Formula & Case & Method & Remark & Total spin moment per cell [μB] \\
\hline
velikite (SnHgCu$_{2}$S$_{4}$) & substitutional Mo impurity at the Hg site (Mo$_{Hg}$), on 1 of 4 sublattice sites & HSE06 & doubtful & 2 \\